Relaxed structures from a DFT study of an adatom of Fe on free-standing monolayer h-BN

They can include metastable forms and reference structures, such as a clean host or a free molecule. Learned potentials proposed many of the starting structures, and made any amorphous part.

A slab (B81FeN81, net moment 4 μB), relaxed in r2SCAN+rVV10:
163
Lattice="22.4948 0 0 -11.2474 19.4811 0 0 0 16" pbc="T T F"
B 5.004 0.002 6.825
B 7.5 0 6.808
B 9.998 0 6.802
B 12.497 0 6.801
B 14.996 0 6.803
B 17.495 0 6.809
B 19.991 0.002 6.825
N -0.001 1.445 6.826
N 2.5 1.446 6.829
N 5 1.443 6.818
N 7.499 1.443 6.805
N 9.998 1.443 6.8
N 12.497 1.443 6.799
N 14.996 1.443 6.8
N 17.496 1.443 6.805
N 19.995 1.443 6.816
B -1.252 2.167 6.811
B 1.25 2.168 6.822
B 3.752 2.167 6.814
B 6.25 2.165 6.808
B 8.749 2.165 6.8
B 11.248 2.164 6.797
B 13.747 2.164 6.797
B 16.246 2.165 6.8
B 18.744 2.165 6.806
N -1.25 3.608 6.795
N 1.25 3.608 6.799
N 3.75 3.608 6.796
N 6.249 3.608 6.797
N 8.749 3.608 6.794
N 11.248 3.607 6.792
N 13.747 3.607 6.792
N 16.246 3.608 6.794
N 18.745 3.608 6.796
B -2.5 4.33 6.792
B 0 4.33 6.794
B 2.5 4.33 6.795
B 5 4.33 6.794
B 7.499 4.329 6.793
B 9.998 4.329 6.791
B 12.497 4.329 6.79
B 14.996 4.329 6.791
B 17.495 4.329 6.792
N -2.5 5.772 6.785
N 0 5.772 6.786
N 2.5 5.772 6.787
N 4.999 5.772 6.787
N 7.499 5.772 6.786
N 9.998 5.772 6.785
N 12.497 5.772 6.784
N 14.997 5.772 6.785
N 17.496 5.772 6.785
B -3.749 6.494 6.784
B -1.25 6.494 6.784
B 1.25 6.494 6.785
B 3.75 6.494 6.786
B 6.249 6.494 6.785
B 8.748 6.493 6.784
B 11.248 6.493 6.783
B 13.747 6.493 6.782
B 16.246 6.493 6.783
N -3.749 7.937 6.78
N -1.25 7.937 6.782
N 1.25 7.937 6.783
N 3.749 7.937 6.783
N 6.249 7.937 6.782
N 8.748 7.936 6.78
N 11.248 7.936 6.778
N 13.747 7.936 6.778
N 16.246 7.936 6.779
B -4.999 8.658 6.779
B -2.499 8.658 6.781
B 0 8.658 6.782
B 2.5 8.658 6.783
B 4.999 8.658 6.783
B 7.499 8.658 6.781
B 9.998 8.657 6.778
B 12.497 8.657 6.777
B 14.997 8.657 6.777
N -4.999 10.101 6.778
N -2.499 10.101 6.781
N 0 10.101 6.783
N 2.5 10.101 6.784
N 4.999 10.101 6.783
N 7.498 10.101 6.781
N 9.998 10.101 6.777
N 12.497 10.1 6.774
N 14.997 10.101 6.775
B -6.248 10.822 6.777
B -3.749 10.823 6.78
B -1.25 10.823 6.783
B 1.25 10.823 6.785
B 3.749 10.823 6.785
B 6.249 10.822 6.783
B 8.748 10.822 6.78
B 11.248 10.821 6.776
B 13.747 10.821 6.775
N -6.248 12.265 6.779
N -3.749 12.266 6.783
N -1.25 12.266 6.786
N 1.25 12.266 6.788
N 3.749 12.266 6.788
N 6.249 12.266 6.787
N 8.748 12.265 6.783
N 11.248 12.265 6.777
N 13.747 12.265 6.775
B -7.498 12.985 6.779
B -4.999 12.987 6.784
B -2.499 12.987 6.787
B 0 12.987 6.789
B 2.5 12.987 6.791
B 4.999 12.987 6.791
B 7.498 12.987 6.788
B 9.998 12.985 6.783
B 12.497 12.984 6.778
N -7.498 14.429 6.785
N -4.999 14.43 6.79
N -2.499 14.43 6.792
N 0 14.43 6.793
N 2.5 14.43 6.795
N 4.999 14.43 6.796
N 7.499 14.43 6.795
N 9.998 14.429 6.789
N 12.497 14.429 6.783
B 11.247 15.146 6.794
B 13.748 15.146 6.791
B -6.248 15.151 6.795
B -3.749 15.152 6.796
B -1.249 15.152 6.795
B 1.25 15.152 6.796
B 3.749 15.152 6.798
B 6.249 15.152 6.8
B 8.748 15.151 6.8
N -8.747 16.593 6.809
N -6.249 16.595 6.809
N -3.749 16.595 6.802
N -1.25 16.595 6.799
N 1.25 16.595 6.8
N 3.749 16.595 6.802
N 6.249 16.595 6.806
N 8.749 16.595 6.814
N 11.247 16.592 6.813
B -7.495 17.316 6.827
B -4.998 17.317 6.81
B -2.499 17.317 6.802
B 0 17.316 6.801
B 2.5 17.316 6.802
B 4.999 17.317 6.805
B 7.497 17.317 6.814
B 9.995 17.316 6.83
N -7.495 18.759 6.843
N -4.998 18.76 6.812
N -2.499 18.759 6.804
N 0 18.759 6.801
N 2.5 18.759 6.802
N 4.999 18.759 6.806
N 7.497 18.76 6.814
N 9.996 18.759 6.844
B 2.516 0.011 6.906
B 22.479 0.011 6.897
B 12.497 17.296 6.851
N -9.998 18.754 6.981
Fe -9.966 18.755 9.226

A slab (B81FeN81, net moment 4 μB), relaxed in r2SCAN+rVV10:
163
Lattice="22.4948 0 0 -11.2474 19.4811 0 0 0 16" pbc="T T F"
B 7.499 0 6.833
B 9.997 -0.001 6.822
B 12.496 -0.001 6.821
B 14.994 -0.001 6.827
B 17.492 -0.001 6.846
N 4.998 1.442 6.844
N 7.497 1.442 6.826
N 9.996 1.442 6.819
N 12.495 1.442 6.82
N 14.994 1.442 6.829
B 3.75 2.166 6.847
B 6.249 2.165 6.829
B 8.747 2.164 6.819
B 11.246 2.164 6.817
B 13.745 2.164 6.823
B 16.244 2.164 6.838
N 1.248 3.608 6.845
N 3.748 3.607 6.826
N 6.247 3.607 6.817
N 8.747 3.607 6.812
N 11.246 3.607 6.813
N 13.745 3.607 6.82
N 16.244 3.607 6.833
N 18.743 3.607 6.849
B -0.003 4.33 6.842
B 2.498 4.329 6.828
B 4.998 4.329 6.816
B 7.497 4.329 6.81
B 9.997 4.328 6.81
B 12.496 4.328 6.814
B 14.995 4.328 6.823
B 17.494 4.328 6.836
B 19.992 4.33 6.844
N -2.502 5.772 6.828
N -0.002 5.772 6.824
N 2.498 5.771 6.813
N 4.997 5.771 6.805
N 7.497 5.771 6.803
N 9.996 5.771 6.804
N 12.495 5.771 6.809
N 14.995 5.771 6.817
N 17.494 5.771 6.825
B -1.252 6.493 6.822
B 1.248 6.493 6.814
B 3.748 6.493 6.806
B 6.247 6.493 6.801
B 8.747 6.493 6.801
B 11.246 6.492 6.804
B 13.745 6.492 6.811
B 16.244 6.492 6.818
B 18.743 6.493 6.823
N -3.751 7.936 6.815
N -1.252 7.936 6.813
N 1.248 7.936 6.806
N 3.747 7.936 6.799
N 6.247 7.936 6.796
N 8.746 7.936 6.796
N 11.246 7.935 6.801
N 13.745 7.935 6.807
N 16.244 7.936 6.813
B -2.501 8.657 6.813
B -0.002 8.657 6.808
B 2.498 8.657 6.801
B 4.997 8.657 6.796
B 7.497 8.657 6.795
B 9.996 8.657 6.798
B 12.495 8.656 6.804
B 14.995 8.656 6.81
B 17.494 8.657 6.813
N -5.001 10.1 6.812
N -2.501 10.1 6.81
N -0.002 10.1 6.805
N 2.498 10.1 6.799
N 4.997 10.1 6.795
N 7.497 10.1 6.794
N 9.996 10.1 6.797
N 12.495 10.1 6.804
N 14.995 10.1 6.81
B -3.751 10.821 6.813
B -1.251 10.822 6.809
B 1.248 10.822 6.803
B 3.747 10.822 6.797
B 6.247 10.822 6.795
B 8.746 10.821 6.797
B 11.246 10.821 6.803
B 13.745 10.82 6.81
B 16.245 10.821 6.813
N -6.25 12.264 6.819
N -3.751 12.265 6.816
N -1.252 12.265 6.81
N 1.248 12.265 6.804
N 3.747 12.265 6.799
N 6.247 12.265 6.798
N 8.746 12.264 6.801
N 11.246 12.264 6.808
N 13.745 12.264 6.816
B -5 12.985 6.822
B -2.501 12.986 6.816
B -0.002 12.986 6.809
B 2.498 12.986 6.803
B 4.997 12.986 6.801
B 7.496 12.986 6.803
B 9.996 12.985 6.809
B 12.495 12.984 6.82
B 14.995 12.984 6.824
N -7.499 14.427 6.838
N -5 14.429 6.831
N -2.501 14.429 6.821
N -0.002 14.429 6.812
N 2.497 14.429 6.807
N 4.997 14.429 6.807
N 7.496 14.429 6.811
N 9.996 14.428 6.821
N 12.496 14.428 6.836
B -6.249 15.149 6.844
B 11.244 15.147 6.841
B -3.75 15.15 6.83
B -1.251 15.151 6.819
B 1.248 15.151 6.812
B 3.747 15.151 6.81
B 6.246 15.151 6.815
B 8.745 15.15 6.825
N -3.751 16.594 6.835
N -1.251 16.594 6.822
N 1.248 16.594 6.816
N 3.747 16.594 6.816
N 6.246 16.594 6.825
N 8.745 16.593 6.844
B -4.999 17.315 6.848
B -2.5 17.316 6.828
B -0.001 17.315 6.819
B 2.497 17.315 6.818
B 4.996 17.315 6.825
B 7.495 17.316 6.843
N -4.999 18.759 6.845
N -2.5 18.759 6.827
N -0.002 18.758 6.82
N 2.497 18.758 6.821
N 4.996 18.758 6.831
B 2.516 0.008 6.929
B 5.003 0.001 6.858
B 19.989 -0.001 6.89
N 2.499 1.443 6.875
N 17.493 1.442 6.851
N 19.992 1.443 6.893
N -0.003 1.451 6.921
B 1.245 2.168 6.883
B 18.743 2.164 6.865
B 21.241 2.168 6.889
N -1.253 3.609 6.853
B 13.746 15.144 6.852
N -8.748 16.59 6.883
N -6.25 16.593 6.859
N 11.245 16.592 6.872
B -7.496 17.313 6.882
B 9.991 17.316 6.883
B 12.496 17.295 6.924
N -7.496 18.758 6.887
N 7.494 18.758 6.855
N 9.988 18.755 6.922
B 22.475 0.009 7.048
N -9.99 18.752 7.039
Fe -10.293 18.938 9.206

A slab (B81FeN81, charge +1, net moment 3 μB), relaxed in HSE06:
163
Lattice="22.4557 0 0 -11.2278 19.4472 0 0 0 16" pbc="T T F"
B 12.477 0.002 7.042
B 14.969 0.002 7.045
N 12.476 1.441 7.043
N 14.97 1.441 7.048
B 11.232 2.163 7.047
B 13.723 2.162 7.044
N 11.229 3.602 7.045
N 13.723 3.602 7.045
B 9.984 4.324 7.047
B 12.477 4.322 7.044
N 7.487 5.763 7.046
N 9.981 5.762 7.043
N 12.476 5.762 7.046
B 3.744 6.485 7.049
B 6.241 6.485 7.044
B 8.736 6.483 7.041
B 11.229 6.481 7.044
N 1.247 7.923 7.045
N 3.743 7.923 7.038
N 6.239 7.923 7.036
N 8.734 7.923 7.039
N 11.228 7.922 7.048
B -0.001 8.644 7.046
B 2.495 8.644 7.037
B 4.991 8.644 7.033
B 7.486 8.643 7.036
B 9.981 8.64 7.046
N 0 10.084 7.041
N 2.495 10.084 7.031
N 4.991 10.084 7.029
N 7.486 10.083 7.036
B -1.247 10.803 7.047
B 1.248 10.804 7.033
B 3.743 10.804 7.027
B 6.238 10.803 7.032
B 8.732 10.8 7.047
N -1.248 12.244 7.047
N 1.248 12.245 7.031
N 3.743 12.245 7.026
N 6.238 12.245 7.034
B 0.001 12.964 7.038
B 2.495 12.965 7.028
B 4.989 12.964 7.03
B 7.483 12.962 7.046
N 0 14.406 7.04
N 2.495 14.406 7.029
N 4.991 14.406 7.034
B 1.249 15.126 7.034
B 3.742 15.126 7.032
B 6.235 15.125 7.046
N 1.248 16.567 7.037
N 3.743 16.567 7.036
B 0.004 17.288 7.045
B 2.495 17.288 7.036
B 4.987 17.288 7.046
N 0.001 18.728 7.047
N 2.495 18.728 7.039
B 7.498 0.006 7.099
B 9.987 0.003 7.059
B 17.459 0.003 7.067
B 19.948 0.006 7.107
N -0.003 1.443 7.142
N 4.993 1.443 7.133
N 7.488 1.442 7.092
N 9.982 1.442 7.057
N 17.464 1.442 7.069
N 19.958 1.442 7.105
N 2.495 1.451 7.128
B 1.24 2.175 7.118
B 3.751 2.175 7.113
B 6.249 2.169 7.098
B 8.74 2.165 7.067
B 16.215 2.163 7.057
B 18.706 2.165 7.082
B 21.197 2.169 7.112
N -1.25 3.603 7.092
N 1.246 3.604 7.094
N 3.745 3.604 7.087
N 6.24 3.603 7.075
N 8.735 3.602 7.057
N 16.217 3.602 7.057
N 18.711 3.602 7.075
B -0.005 4.328 7.084
B 2.495 4.329 7.078
B 4.996 4.328 7.071
B 7.491 4.326 7.058
B 14.969 4.322 7.05
B 17.462 4.324 7.063
B 19.955 4.326 7.077
N -2.496 5.763 7.067
N -0.001 5.763 7.067
N 2.495 5.762 7.06
N 4.992 5.763 7.053
N 14.97 5.762 7.052
N 17.465 5.762 7.06
B -3.745 6.483 7.061
B -1.25 6.485 7.062
B 1.246 6.486 7.056
B 13.723 6.481 7.051
B 16.217 6.482 7.057
N -3.743 7.923 7.059
N -1.248 7.923 7.054
N 13.723 7.922 7.058
N 16.218 7.922 7.061
B -4.991 8.64 7.062
B -2.496 8.643 7.055
B 12.476 8.639 7.058
B 14.97 8.639 7.064
N -4.99 10.082 7.068
N -2.495 10.083 7.055
N 9.981 10.082 7.053
N 12.476 10.081 7.071
N 14.971 10.081 7.077
B -3.742 10.8 7.063
B 11.227 10.797 7.068
B 13.723 10.795 7.084
B 16.219 10.797 7.079
N -6.237 12.242 7.094
N -3.742 12.243 7.069
N 8.733 12.243 7.055
N 11.228 12.242 7.084
N 13.723 12.241 7.107
B -4.987 12.957 7.086
B -2.493 12.962 7.059
B 9.978 12.957 7.075
B 12.474 12.951 7.109
B 14.972 12.951 7.114
N -7.484 14.401 7.144
N -4.989 14.402 7.096
N -2.495 14.405 7.063
N 7.486 14.405 7.053
N 9.979 14.403 7.088
N 12.475 14.401 7.14
B -6.229 15.111 7.121
B -3.736 15.122 7.081
B -1.244 15.125 7.052
B 8.727 15.122 7.074
B 11.22 15.111 7.115
N -6.228 16.561 7.129
N -3.739 16.566 7.09
N -1.246 16.567 7.056
N 6.237 16.567 7.054
N 8.73 16.567 7.087
N 11.219 16.561 7.126
B -4.973 17.286 7.115
B -2.486 17.288 7.073
B 7.477 17.288 7.074
B 9.964 17.286 7.114
N -4.986 18.728 7.134
N -2.493 18.728 7.077
N 4.989 18.728 7.052
N 7.483 18.728 7.083
N 9.977 18.728 7.139
B 2.495 0.032 7.156
B 5.016 0.015 7.164
B 22.429 0.015 7.17
B 13.723 15.095 7.171
N -8.733 16.564 7.222
B -7.457 17.27 7.157
B 12.448 17.271 7.153
N -9.982 18.728 7.221
N -7.483 18.728 7.219
Fe -8.743 18.001 8.974

A slab (B81FeN81, charge +1, net moment 5 μB), relaxed in HSE06:
163
Lattice="22.4557 0 0 -11.2278 19.4472 0 0 0 16" pbc="T T F"
B 9.983 0.001 6.94
B 12.475 0.001 6.936
B 14.967 0.001 6.943
N 12.475 1.441 6.943
N 14.97 1.441 6.948
B 11.229 2.162 6.949
B 13.721 2.162 6.947
N -3.744 7.923 6.941
N -1.249 7.922 6.938
N 1.247 7.921 6.938
N 16.217 7.923 6.948
B -2.498 8.645 6.935
B -0.001 8.645 6.932
B 2.496 8.645 6.94
B 17.463 8.643 6.941
N -4.991 10.083 6.937
N -2.496 10.083 6.928
N 0 10.082 6.925
N 2.495 10.082 6.932
N 4.991 10.083 6.945
B -3.744 10.803 6.93
B -1.248 10.804 6.923
B 1.247 10.804 6.925
B 3.743 10.804 6.936
B 6.239 10.803 6.949
B 16.217 10.801 6.943
N -6.238 12.243 6.944
N -3.743 12.244 6.927
N -1.248 12.244 6.919
N 1.247 12.244 6.921
N 3.743 12.244 6.932
N 6.238 12.244 6.947
B -4.99 12.961 6.935
B -2.495 12.963 6.921
B 0 12.964 6.918
B 2.495 12.964 6.924
B 4.99 12.964 6.938
N -4.991 14.404 6.935
N -2.496 14.405 6.92
N 0 14.405 6.917
N 2.495 14.405 6.923
N 4.991 14.405 6.937
B -6.236 15.118 6.949
B -3.741 15.123 6.927
B -1.247 15.125 6.919
B 1.248 15.125 6.92
B 3.742 15.125 6.93
B 6.236 15.123 6.947
N -6.239 16.564 6.949
N -3.744 16.566 6.929
N -1.248 16.567 6.922
N 1.247 16.566 6.923
N 3.743 16.566 6.932
N 6.239 16.567 6.948
B -4.985 17.283 6.94
B -2.493 17.286 6.929
B 0.001 17.286 6.925
B 2.494 17.286 6.929
B 4.988 17.286 6.942
N -2.495 18.728 6.94
N 0 18.727 6.932
N 2.495 18.727 6.935
N 4.99 18.728 6.948
B 5.005 0 6.975
B 7.493 0.001 6.956
B 17.458 0.001 6.961
B 19.946 0 6.986
N 4.99 1.441 7.021
N 7.486 1.442 6.971
N 9.981 1.441 6.95
N 17.464 1.442 6.967
N 19.96 1.442 7.011
B 1.244 2.19 7.004
B 6.249 2.166 6.997
B 8.738 2.163 6.964
B 16.212 2.163 6.958
B 18.701 2.166 6.985
B 21.184 2.174 7.039
N -1.249 3.601 7.003
N 1.247 3.605 6.971
N 3.743 3.6 7.029
N 6.239 3.602 7.001
N 8.734 3.602 6.971
N 11.228 3.602 6.955
N 13.722 3.602 6.951
N 16.217 3.602 6.959
N 18.711 3.602 6.981
B -0.009 4.334 6.973
B 2.503 4.334 6.987
B 5.001 4.328 7.003
B 7.492 4.325 6.982
B 9.984 4.323 6.963
B 12.475 4.323 6.954
B 14.967 4.323 6.954
B 17.458 4.325 6.965
B 19.95 4.329 6.98
N -2.497 5.762 6.959
N -0.002 5.762 6.955
N 2.496 5.761 6.967
N 4.992 5.761 6.981
N 7.486 5.762 6.976
N 9.981 5.762 6.965
N 12.475 5.762 6.957
N 14.969 5.762 6.954
N 17.464 5.762 6.956
B -1.253 6.488 6.95
B 1.247 6.487 6.95
B 3.748 6.487 6.968
B 6.243 6.485 6.973
B 8.736 6.484 6.968
B 11.229 6.483 6.96
B 13.722 6.483 6.955
B 16.214 6.484 6.952
B 18.707 6.486 6.951
N 3.743 7.922 6.953
N 6.239 7.922 6.962
N 8.733 7.922 6.964
N 11.228 7.922 6.961
N 13.722 7.922 6.955
B 4.993 8.645 6.953
B 7.488 8.643 6.96
B 9.982 8.642 6.962
B 12.475 8.641 6.959
B 14.969 8.642 6.951
N 7.486 10.083 6.956
N 9.981 10.083 6.963
N 12.475 10.082 6.962
N 14.97 10.083 6.95
B 8.733 10.801 6.96
B 11.228 10.8 6.965
B 13.723 10.799 6.958
N 8.733 12.243 6.962
N 11.228 12.243 6.972
N 13.723 12.242 6.964
B 7.485 12.961 6.955
B 9.98 12.958 6.972
B 12.475 12.956 6.976
B 14.971 12.958 6.956
N -7.486 14.403 6.963
N 7.486 14.404 6.958
N 9.981 14.403 6.981
N 12.475 14.403 6.993
B 8.731 15.118 6.972
B 11.227 15.112 6.999
B 13.724 15.112 6.988
N -8.733 16.565 7.01
N 8.734 16.565 6.975
N 11.229 16.565 7.025
B -7.479 17.272 6.969
B 7.481 17.283 6.961
B 9.974 17.274 6.993
N -7.481 18.724 6.959
N -4.99 18.728 6.954
N 7.485 18.728 6.968
N 9.977 18.725 6.985
B -8.707 19.429 6.995
B 11.202 19.434 7.012
N 0.005 1.438 7.092
N 2.488 1.435 7.124
B 3.767 2.174 7.063
B 12.476 17.258 7.051
N -9.979 18.733 7.107
Fe 1.289 0.727 9.083

A slab (B81FeN81, charge +1, net moment 3 μB), relaxed in HSE06:
163
Lattice="22.4557 0 0 -11.2278 19.4472 0 0 0 16" pbc="T T F"
B 7.491 0.011 7.036
B 9.982 0.01 7.018
B 12.474 0.01 7.018
B 14.965 0.011 7.035
N 7.487 1.45 7.039
N 9.981 1.45 7.021
N 12.475 1.45 7.021
N 14.969 1.45 7.038
B 8.736 2.171 7.028
B 11.228 2.171 7.021
B 13.72 2.171 7.028
N 6.239 3.61 7.044
N 8.734 3.61 7.029
N 11.228 3.61 7.024
N 13.722 3.61 7.029
N 16.217 3.61 7.044
B 4.995 4.333 7.046
B 7.489 4.332 7.033
B 9.982 4.33 7.026
B 12.474 4.33 7.026
B 14.967 4.332 7.033
B 17.461 4.333 7.046
N -2.496 5.771 7.038
N 0 5.77 7.037
N 2.496 5.771 7.038
N 4.991 5.771 7.034
N 7.486 5.77 7.031
N 9.981 5.77 7.03
N 12.475 5.77 7.03
N 14.97 5.77 7.031
N 17.464 5.771 7.034
B -3.745 6.493 7.03
B -1.249 6.494 7.029
B 1.249 6.494 7.029
B 3.745 6.493 7.03
B 6.24 6.491 7.03
B 8.734 6.49 7.032
B 11.228 6.489 7.033
B 13.722 6.49 7.032
B 16.216 6.491 7.03
N -3.743 7.931 7.021
N -1.248 7.931 7.016
N 1.248 7.931 7.016
N 3.744 7.931 7.021
N 6.239 7.931 7.028
N 8.733 7.93 7.038
N 11.228 7.93 7.043
N 13.723 7.93 7.038
N 16.217 7.931 7.028
B 7.486 8.649 7.035
B 9.981 8.647 7.047
B 12.475 8.647 7.047
B 14.97 8.649 7.036
B -4.991 8.651 7.023
B -2.496 8.652 7.014
B 0 8.653 7.011
B 2.496 8.652 7.014
B 4.991 8.651 7.023
N -4.991 10.092 7.023
N -2.496 10.092 7.009
N 0 10.092 7.004
N 2.496 10.092 7.009
N 4.991 10.092 7.022
N 7.486 10.091 7.043
N 14.97 10.091 7.043
B -6.237 10.809 7.035
B -3.743 10.811 7.014
B -1.247 10.812 7.004
B 1.248 10.812 7.004
B 3.743 10.811 7.014
B 6.237 10.809 7.034
N -6.238 12.252 7.041
N -3.743 12.253 7.014
N -1.248 12.253 7.002
N 1.248 12.253 7.002
N 3.744 12.253 7.014
N 6.238 12.252 7.04
B -4.989 12.971 7.026
B -2.494 12.973 7.007
B 0 12.973 7
B 2.495 12.973 7.006
B 4.989 12.971 7.026
N -4.991 14.414 7.028
N -2.496 14.414 7.008
N 0 14.414 7.002
N 2.496 14.414 7.008
N 4.991 14.414 7.027
B -6.233 15.131 7.046
B -3.74 15.134 7.019
B -1.247 15.134 7.005
B 1.247 15.134 7.005
B 3.74 15.134 7.018
B 6.233 15.131 7.045
N -3.742 16.575 7.024
N -1.247 16.575 7.009
N 1.248 16.575 7.009
N 3.742 16.575 7.024
B -4.982 17.296 7.041
B -2.492 17.296 7.017
B 0 17.296 7.009
B 2.492 17.296 7.017
B 4.983 17.296 7.041
N -2.494 18.736 7.022
N 0 18.736 7.013
N 2.495 18.736 7.022
N 4.989 18.736 7.049
B 5.002 0.014 7.078
B 17.454 0.014 7.077
N 2.497 1.45 7.128
N 4.992 1.45 7.077
N 17.464 1.45 7.077
N 19.959 1.45 7.127
N 0 1.459 7.117
B -1.254 2.183 7.103
B 1.254 2.183 7.103
B 3.753 2.177 7.088
B 6.245 2.173 7.052
B 16.211 2.173 7.052
B 18.703 2.177 7.087
N -1.249 3.612 7.073
N 1.249 3.612 7.073
N 3.744 3.61 7.064
N 18.711 3.61 7.064
B -2.5 4.336 7.057
B 0 4.337 7.058
B 2.5 4.336 7.058
N 9.981 10.09 7.064
N 12.475 10.09 7.064
B 8.732 10.806 7.061
B 11.228 10.804 7.078
B 13.723 10.806 7.061
N 8.733 12.251 7.079
N 11.228 12.25 7.109
N 13.723 12.251 7.079
B -7.483 12.965 7.063
B 7.483 12.965 7.062
B 9.979 12.96 7.111
B 12.477 12.96 7.111
N -7.485 14.411 7.069
N 7.485 14.411 7.068
N 9.981 14.411 7.147
N 12.475 14.411 7.148
B -8.725 15.12 7.099
B 8.726 15.12 7.098
N -8.726 16.57 7.088
N -6.236 16.575 7.053
N 6.236 16.575 7.052
N 8.727 16.57 7.087
B -9.952 17.28 7.141
B -7.47 17.295 7.079
B 7.47 17.295 7.078
B 9.952 17.28 7.14
N -7.483 18.736 7.111
N -4.989 18.736 7.05
N 7.484 18.736 7.11
B 0 0.039 7.163
B 2.519 0.022 7.157
B 19.937 0.022 7.156
B 11.228 15.106 7.193
N -9.981 18.732 7.222
N 9.981 18.732 7.222
N 11.228 16.577 7.266
Fe 11.228 18.051 9

A slab (B81FeN81, net moment 4 μB), relaxed in HSE06:
163
Lattice="22.4557 0 0 -11.2278 19.4472 0 0 0 16" pbc="T T F"
N 0.005 1.436 6.018
N 2.501 1.436 6.022
N 4.996 1.436 6.026
N 7.491 1.436 6.028
N 9.986 1.436 6.027
N 12.481 1.436 6.026
N 14.976 1.436 6.024
N 17.471 1.436 6.022
N 19.966 1.436 6.02
B -1.242 2.156 6.02
B 1.253 2.156 6.021
B 3.748 2.156 6.025
B 6.243 2.156 6.027
B 8.738 2.156 6.028
B 11.233 2.156 6.027
B 13.728 2.156 6.025
B 16.223 2.156 6.023
B 18.718 2.156 6.021
N -1.242 3.597 6.022
N 1.253 3.597 6.023
N 3.748 3.597 6.026
N 6.243 3.597 6.027
N 8.738 3.597 6.028
N 11.233 3.597 6.027
N 13.728 3.597 6.026
N 16.223 3.597 6.024
N 18.718 3.597 6.022
B -2.49 4.317 6.023
B 0.005 4.317 6.023
B 2.501 4.317 6.025
B 4.996 4.317 6.027
B 7.491 4.317 6.028
B 9.986 4.317 6.028
B 12.481 4.317 6.027
B 14.976 4.317 6.025
B 17.471 4.317 6.024
N -2.49 5.757 6.025
N 0.005 5.757 6.025
N 2.501 5.757 6.026
N 4.996 5.758 6.027
N 7.491 5.758 6.028
N 9.986 5.758 6.028
N 12.481 5.758 6.027
N 14.976 5.758 6.026
N 17.471 5.758 6.025
B -3.737 6.478 6.025
B -1.242 6.478 6.025
B 1.253 6.478 6.026
B 3.748 6.478 6.027
B 6.243 6.478 6.028
B 8.738 6.478 6.028
B 11.233 6.478 6.028
B 13.728 6.478 6.027
B 16.223 6.478 6.026
N -3.737 7.918 6.027
N -1.242 7.918 6.026
N 1.253 7.918 6.027
N 3.748 7.918 6.027
N 6.243 7.918 6.028
N 8.738 7.918 6.028
N 11.233 7.918 6.028
N 13.728 7.918 6.028
N 16.223 7.918 6.027
B -4.985 8.639 6.027
B -2.49 8.639 6.027
B 0.005 8.639 6.027
B 2.501 8.639 6.027
B 4.996 8.639 6.027
B 7.491 8.639 6.028
B 9.986 8.639 6.028
B 12.481 8.639 6.028
B 14.976 8.639 6.028
N -4.985 10.079 6.028
N -2.49 10.079 6.028
N 0.005 10.079 6.027
N 2.501 10.079 6.027
N 4.996 10.079 6.027
N 7.491 10.079 6.028
N 9.986 10.079 6.028
N 12.481 10.079 6.029
N 14.976 10.079 6.029
B -6.232 10.799 6.029
B -3.737 10.799 6.028
B -1.242 10.799 6.028
B 1.253 10.799 6.027
B 3.748 10.799 6.027
B 6.243 10.799 6.027
B 8.738 10.799 6.028
B 11.233 10.799 6.028
B 13.728 10.799 6.029
N -6.232 12.24 6.029
N -3.737 12.24 6.029
N -1.242 12.24 6.028
N 1.253 12.24 6.027
N 3.748 12.24 6.027
N 6.243 12.24 6.027
N 8.738 12.24 6.027
N 11.233 12.24 6.028
N 13.728 12.24 6.029
B -7.48 12.96 6.029
B -4.985 12.96 6.029
B -2.49 12.96 6.028
B 0.005 12.96 6.027
B 2.501 12.96 6.027
B 4.996 12.96 6.026
B 7.491 12.96 6.026
B 9.986 12.96 6.027
B 12.481 12.96 6.028
N -7.48 14.401 6.029
N -4.985 14.401 6.029
N -2.49 14.401 6.029
N 0.005 14.401 6.027
N 2.501 14.401 6.026
N 4.996 14.401 6.025
N 7.491 14.401 6.025
N 9.986 14.401 6.026
N 12.481 14.401 6.027
B -8.727 15.121 6.028
B -6.232 15.121 6.029
B -3.737 15.121 6.029
B -1.242 15.121 6.028
B 1.253 15.121 6.027
B 3.748 15.121 6.025
B 6.243 15.121 6.025
B 8.738 15.121 6.024
B 11.233 15.121 6.026
N -8.727 16.562 6.026
N -6.232 16.562 6.028
N -3.737 16.562 6.029
N -1.242 16.562 6.028
N 1.253 16.562 6.026
N 3.748 16.562 6.025
N 6.243 16.562 6.023
N 8.738 16.562 6.022
N 11.233 16.562 6.023
B -9.975 17.281 6.022
B -7.48 17.282 6.026
B -4.985 17.282 6.028
B -2.49 17.282 6.028
B 0.005 17.282 6.027
B 2.501 17.282 6.025
B 4.996 17.282 6.024
B 7.491 17.282 6.022
B 9.986 17.282 6.021
N -9.975 18.722 6.018
N -7.48 18.722 6.025
N -4.985 18.722 6.028
N -2.49 18.722 6.028
N 0.005 18.722 6.027
N 2.501 18.722 6.025
N 4.996 18.722 6.023
N 7.491 18.722 6.021
N 9.986 18.722 6.018
B -11.223 19.443 6.016
B -8.727 19.443 6.021
B -6.232 19.443 6.026
B -3.737 19.443 6.028
B -1.242 19.443 6.027
B 1.253 19.443 6.026
B 3.748 19.443 6.024
B 6.243 19.443 6.022
B 8.738 19.443 6.02
Fe 0.406 0.008 9.984
